Computed values

Q: What does SevenNet-0 (machine-learned potential) give for Mn₂Pt₃Ni₅ (space group P4/mmm, #123)?
A: The formation enthalpy is -0.07 eV/atom.

Task: estimate the r2SCAN-L result for La₂O₃ (space group R3̄c, #167) (remark: doubtful: the cell isn't fully relaxed).
Answer: formation enthalpy -3.59 eV/atom
Measurements on La2O3 (P-3m1) find a formation enthalpy of -435 kcal/mol (298 K).

Task: estimate the HSE06 result for EuAu₂Ge₂ (space group I4/mmm, #139) (remark: doubtful: it includes the strain energy of another functional's geometry).
Answer: formation enthalpy -0.49 eV/atom

Task: estimate the HSE06 result for benitoite-type BaSi₄O₉ (remark: doubtful: it includes the strain energy of another functional's geometry).
Answer: formation enthalpy -3.02 eV/atom

Task: estimate the MACE-MPA-0 (machine-learned potential) result for Au2Pd3Sn2 (space group C2/m) (remark: doubtful: it relaxed to a cell whose proportions differ from the given one's by over 8%).
Answer: formation enthalpy -0.34 eV/atom

Q: What does PBEsol give for Li6Zn5Sn (space group Immm)?
A: The formation enthalpy is -0.18 eV/atom.

Q: What does optB86b-vdW give for HfPdSi (space group Pnma, #62) (remark: doubtful: it includes the strain energy of another functional's geometry)?
A: The formation enthalpy is -0.95 eV/atom.

Task: estimate the PET-MAD-S 1.6 (machine-learned potential) result for La2Os4GaCu3C2 (space group I4mm).
Answer: formation enthalpy -0.10 eV/atom

Task: estimate the LDA result for Zr4RuAlC2 (space group P-6m2) (remark: doubtful: it includes the strain energy of another functional's geometry).
Answer: formation enthalpy -0.61 eV/atom

Task: estimate the r2SCAN result for La₄RuAu (space group C2/c, #15).
Answer: formation enthalpy -0.46 eV/atom

Task: estimate the r2SCAN result for SrCa₂LaIr (space group P4/mmm, #123).
Answer: formation enthalpy -0.32 eV/atom

Q: What does MS1 give for BaPb₄Te₄S (space group Immm, #71) (remark: doubtful: it includes the strain energy of another functional's geometry)?
A: The formation enthalpy is -0.69 eV/atom.